| crystal | space group | system | method | remark | result |
|---|---|---|---|---|---|
| decomposition of adsorbed CCH2CHCCCHCHC to adsorbed CH2CHCCCHCHC and adsorbed atomic carbon on the Ir(100) surface | - | - | r2SCAN+rVV10//rev-vdW-DF2 | not checked against measurements | reaction energy at infinite separation of the adsorbed species -0.39 eV |
| Langmuir–Hinshelwood step MoOF4* + Al* → MoOF3* + AlF* on the (110) surface of Mo precovered with 14.3 Al per nm² | - | supercell area of 1.12 nm² | r2SCAN+rVV10//rev-vdW-DF2 | the same calculation in rev-vdW-DF2 missed its lab check on clean surfaces' barriers; an adsorbed state may be short-lived; it may split as it lands; the saddle has no imaginary mode on a rigid slab | E_act vs. separately adsorbed reactants 1.03 eV |
| gallium zinc oxide (amorphous, 5 Ga per 1 Zn) | - | O atom (bonded to 4 Ga at 1.87 to 2.11 Å), quenched structure 5, no defects | LAK on r2SCAN geometries | such values missed their lab check; a learned potential made the glass | ¹⁷O quadrupolar coupling constant C_Q 2.53 MHz |
| clean (110) surface of tungsten | - | Si atom (bonded to N and H, and to 3 W of the surface) of intact adsorbed SiH3(NiPr2), at a coverage of 0.88/nm² | RPBE ΔSCF on r2SCAN+rVV10 geometries | not checked against measurements; partly dissociated, with a bond stretched by over 18%; at best metastable, as a reacted form is lower | ΔBE(Si 2p3/2) vs. Si bonded to 3 H and N in SiH3(NiPr2)(g) (adsorbate-free surface work function added) -1.29 eV |
| bare GaN(10-10) surface | - | ordered monolayer of the sulfonic acid C8H18O3S (R-SO3H → RSO3* + H*, R = octyl, H* on a surface anion), coverage 3.04 molecules nm⁻², 1 per surface cell | r2SCAN+rVV10 on rev-vdW-DF2 geometries | not checked against measurements | SAM formation energy per molecule vs the unfunctionalized surface and gas-phase precursor (negative if exothermic) -4.71 eV |
| bare RuAl(110) surface | - | Ru atom (bonded to 6 C, and to 2 Ru and 2 Al of the surface) of intact adsorbed RuCp2, at a coverage of 1.00/nm² | PBEsol ΔSCF on r2SCAN+rVV10 geometries | its lab check passed, but had no case like this; partly dissociated, with a bond stretched by over 18%; its calibration, in a metal, may not carry over; at best metastable, as a reacted form is lower; less sure for a transition metal in a compound | binding energy of the Ru 3d5/2 photoemission line (zero at the Fermi level, calibrated using one measured line) 279.64 eV |
| monoclinic HfO2 | - | Zr–Cu complex (Zr(Hf)–Cu(i)), charge +2, spin 1/2, about C1 symmetry, nucleus: O with 1 Cu at 1.90 Å and 3 Hf at 2.14 to 2.20 Å, 1.9 Å from the atom with the most spin, the lower in isotropic coupling's size of 2 such | HSE | - | smallest-magnitude principal value of the ¹⁷O hyperfine tensor -15.8 MHz; ¹⁷O A-tensor eigenvalue of intermediate magnitude -15.8 MHz; ¹⁷O A-tensor eigenvalue of largest magnitude -65.7 MHz; core-polarization contribution to the ¹⁷O isotropic hyperfine coupling constant 13.2 MHz |
| a 3-atom Mg cluster on monolayer h-BN | - | lowest form found, unreacted with the surface | GGA-PBEsol | the same calculation in r2SCAN+rVV10 missed its lab check | cluster binding energy per atom vs. separated adatoms on the surface (positive = bound) 0.23 eV; ΔE for detaching one adatom to infinite separation on the surface 0.52 eV; E_form per atom (vs. bulk metal) 1.42 eV; per-atom atomisation energy of the adsorbed cluster into gas-phase atoms, leaving the clean slab 0.30 eV |
| indium zinc oxide (amorphous, 1 In per 3 Zn) | - | Zn atom (bonded to 3 O; to 4 O without the defect; 4.00 Å from the defect) at an O vacancy holding one H (charge +1; as H on metal; the missing O was bonded to 1 In and 3 Zn; nearest metals In at 1.8 Å, Zn at 2.1 Å, Zn at 2.2 Å, Zn at 2.2 Å and In at 3.3 Å) | HSE06 on r2SCAN geometries | such values missed their lab check; a learned potential made the glass | ⁶⁷Zn quadrupole coupling C_Q (eQV_zz/h) 42.2 MHz |
| ZrC | Fm-3m, No. 225 | interstitial Co (Co(i)) | r²SCAN | - | q_Bader(Co) 0.25 e; local magnetic moment on Co 1.45 μ_B; relaxation volume 15.9 Å^3; nearest Co–C separation 2.02 angstrom; nearest Co–Zr separation 2.32 angstrom |
| TiN(111)-Ti termination, bare | - | etch step CHF3(g) → CHF2 (on 3 Ti) + F (on 3 Ti) (CHF3 breaking its C-F bond), 0.93 nm² supercell | RPBE//r2SCAN+rVV10 | not checked against measurements; its electronic state is in doubt; r2SCAN+rVV10's magnetism here may be an artefact | reactant adsorption energy before reaction (negative means binding) 0.18 eV; reaction energy relative to the separated reactants -2.50 eV |
| aqueous WO2(OH)-OWO2OH + HF2⁻ reaction (W–O cleavage, WO3 cluster model) | - | 2 additional explicit waters, etchant concentration 1 mol/L, via initial coordination of the entering group to the metal | LC-ωPBE-D3(BJ)/SMD//B3LYP-D4 | this method missed its lab check; includes the metal's uptake of water; the metal may hold too few waters; forms with a further bridge, which can be much lower, were left out | ΔG of the reactant complex vs. separated reactants (25 °C) -44.8 kJ/mol; G(TS1) − G(separated reactants) for W–F formation at 25 °C -29.9 kJ/mol; Gibbs free energy of the first intermediate (bond intact, new non-water ligand on the metal) relative to the separated reactants at 25 °C -62.1 kJ/mol; relative Gibbs energy of TS2 (W-F formation and H transfer, 25 °C, separated reactants = 0) -49.2 kJ/mol; ΔG of the second intermediate vs. separated reactants (bond intact, new ligand other than H2O on the metal, 25 °C) -93.4 kJ/mol; relative Gibbs energy of the post-reaction complex (25 °C, separated reactants as zero) -68.7 kJ/mol |
| Zr–O bond cleavage in Zr(OH)F2-OZr(OH)3 (a cluster model of ZrO2) by F⁻ in aqueous solution | - | 3 additional explicit waters, etchant concentration 1 mol/L, via initial coordination of the entering group to the metal | ωB97M-V/SMD//B3LYP-D4 | this method missed its lab check; the change with temperature is unreliable; the metal has fewer neighbors than in many solids, so may react far more easily than its film; the metal may hold too few waters; ωB97M-V's barriers on metals are below measured ones; forms with a further bridge, which can be much lower, were left out | ΔG‡ at 80 °C (maximum rise in G from the reactants or any prior minimum) 64.6 kJ/mol; log₁₀(k_TST/s⁻¹) per bond (80 °C, [etchant] = 1 M) 3.3 |
| gas-phase dissociation BMe2(SiMe3)⁺ → BMe2⁺ + SiMe3 | - | - | ωB97M-V//ωB97X-D3(BJ) | not checked against measurements | 0 K dissociation energy 1.65 eV |
| amorphous multicomponent oxide with In, Ga and Zn cations in a mole ratio of 3:2:1 | - | nearest metal to an H on metal at an O vacancy holding two H (charge 0) | HSE06 ΔSCF on r2SCAN geometries | not checked against measurements; a learned potential made the glass | avg. ΔBE(In 3d) (6 In sites, vs. mean In BE of the defect-free film) -0.09 eV; min. ΔBE(In 3d) (6 In sites, vs. mean In BE of the defect-free film) -0.74 eV; highest In 3d core-level shift among 6 In sites, relative to the mean In 3d binding energy of the defect-free film 0.66 eV; 1σ of the In 3d CLS (N = 6 sites with In as that atom) 0.47 eV |
| an O vacancy near the interface of amorphous HfO2 on amorphous SiO2 (model 2) | - | 0.6 Å into the amorphous SiO2 from interface 1, total charge 0, reaction: the O vacancy + H2 → 2 H on its cations | r²SCAN | one path at one site in one model; the bonds that change differ from those named; only H's modes are counted; not checked against measurements | change in forward barrier height due to zero-point energy, for hydrogen 0.029 eV; ΔE_ZPE‡ (forward, D) 0.021 eV; ZPE correction to the reverse activation energy (H) -0.085 eV; ZPVE correction to the reverse reaction barrier with D -0.060 eV; ΔE_ZPE (reaction, H) 0.115 eV; ZPE correction to the reaction energy (D) 0.081 eV |